Computed values

strontium iron niobate in P21/c
functional: PET-OMat-S (machine-learned potential)
remark: not the ground state; doubtful; without LO-TO splitting
maximum zone-center phonon frequency (no LO-TO splitting): 841 cm^-1

Mg2GeSiO6 in P21/c
functional: SevenNet-l3i5+D3(BJ) (machine-learned potential)
remark: without LO-TO splitting
maximum zone-center phonon frequency (no LO-TO splitting): 777 cm^-1

SnCdPbS3 in P3m1
functional: PBEsol
remark: without LO-TO splitting
maximum zone-center phonon frequency (no LO-TO splitting): 242 cm^-1

ZrNiGeAs in P4/nmm
functional: PBEsol
remark: without LO-TO splitting
maximum zone-center phonon frequency (no LO-TO splitting): 267 cm^-1

Ga2In3PSb4 in Imm2
functional: PET-OMAD-S (machine-learned potential)
remark: without LO-TO splitting
maximum zone-center phonon frequency (no LO-TO splitting): 284 cm^-1

FeCo5Ga4 in P4/mmm
functional: r²SCAN
remark: doubtful; without LO-TO splitting
maximum zone-center phonon frequency (no LO-TO splitting): 303 cm^-1

W4Ti in I4/m
functional: PET-MAD-S 1.6 (machine-learned potential)
remark: without LO-TO splitting
maximum zone-center phonon frequency (no LO-TO splitting): 269 cm^-1

Mg2InN in R-3m
functional: PET-OMat-S (machine-learned potential)
remark: without LO-TO splitting
maximum zone-center phonon frequency (no LO-TO splitting): 474 cm^-1

Ni3Pt3Mo in P63/m
functional: SevenNet-l3i5 (machine-learned potential)
remark: without LO-TO splitting
maximum zone-center phonon frequency (no LO-TO splitting): 221 cm^-1

Ga3Mn in P42/mnm
functional: MACE-MPA-0 (machine-learned potential)
remark: without LO-TO splitting
maximum zone-center phonon frequency (no LO-TO splitting): 265 cm^-1

Pb4CdS5 in Immm
functional: PBEsol
remark: without LO-TO splitting
maximum zone-center phonon frequency (no LO-TO splitting): 248 cm^-1

MoNi2 in Cmcm
functional: SevenNet-0 (machine-learned potential)
remark: without LO-TO splitting
maximum zone-center phonon frequency (no LO-TO splitting): 237 cm^-1

AlIn2N2As in Imm2
functional: PBEsol
remark: without LO-TO splitting
maximum zone-center phonon frequency (no LO-TO splitting): 658 cm^-1

Co8Fe in I4/mmm
functional: PET-OMat-S (machine-learned potential)
remark: without LO-TO splitting
maximum zone-center phonon frequency (no LO-TO splitting): 249 cm^-1

AgCaBa4 in P4/mmm
functional: PET-OMAD-S (machine-learned potential)
remark: without LO-TO splitting
maximum zone-center phonon frequency (no LO-TO splitting): 117 cm^-1

Sc2YN3 in P4/nmm
functional: PBEsol
remark: without LO-TO splitting
maximum zone-center phonon frequency (no LO-TO splitting): 629 cm^-1

Ag2W5 in C2/m
functional: PET-OMAD-S (machine-learned potential)
remark: without LO-TO splitting
maximum zone-center phonon frequency (no LO-TO splitting): 209 cm^-1

Ti4Al3 in P63/m
functional: EAM (force field)
remark: without LO-TO splitting
maximum zone-center phonon frequency (no LO-TO splitting): 281 cm^-1

IrGeSe in P21
functional: PET-OMAD-S (machine-learned potential)
remark: without LO-TO splitting
maximum zone-center phonon frequency (no LO-TO splitting): 320 cm^-1

IrKSe2 in R-3m
functional: PBEsol
remark: without LO-TO splitting
maximum zone-center phonon frequency (no LO-TO splitting): 220 cm^-1

ZnNi2SrF8 in Cmmm
functional: PET-OMat-S (machine-learned potential)
remark: without LO-TO splitting
maximum zone-center phonon frequency (no LO-TO splitting): 484 cm^-1

Sn6InNi4 in I-42m
functional: PBEsol
remark: without LO-TO splitting
maximum zone-center phonon frequency (no LO-TO splitting): 234 cm^-1

In3Cu2Au3Pd in P-62m
functional: PBEsol
remark: without LO-TO splitting
maximum zone-center phonon frequency (no LO-TO splitting): 198 cm^-1

YMgGe in I4/mmm
functional: PBEsol
remark: without LO-TO splitting
maximum zone-center phonon frequency (no LO-TO splitting): 300 cm^-1

AlPtCoIr in P4mm
functional: PET-OMat-S (machine-learned potential)
remark: without LO-TO splitting
maximum zone-center phonon frequency (no LO-TO splitting): 333 cm^-1

Ag2GeS3 in Imm2
functional: PET-OMAD-S (machine-learned potential)
remark: without LO-TO splitting
maximum zone-center phonon frequency (no LO-TO splitting): 400 cm^-1

SnIn6 in R-3
functional: PBEsol
remark: without LO-TO splitting
maximum zone-center phonon frequency (no LO-TO splitting): 104 cm^-1

Ti2NiO5 in Cmcm
functional: SevenNet-l3i5 (machine-learned potential)
remark: without LO-TO splitting
maximum zone-center phonon frequency (no LO-TO splitting): 740 cm^-1

Cu8P in I4/mmm
functional: SevenNet-0 (machine-learned potential)
remark: without LO-TO splitting
maximum zone-center phonon frequency (no LO-TO splitting): 197 cm^-1

Cd4HgS4Se in R3m
functional: PET-OMAD-S (machine-learned potential)
remark: without LO-TO splitting
maximum zone-center phonon frequency (no LO-TO splitting): 289 cm^-1

Cu4Ni2Sc in I4/mmm
functional: PET-OMat-S (machine-learned potential)
remark: without LO-TO splitting
maximum zone-center phonon frequency (no LO-TO splitting): 312 cm^-1

CuSr2Ba in R-3m
functional: PBEsol
remark: without LO-TO splitting
maximum zone-center phonon frequency (no LO-TO splitting): 128 cm^-1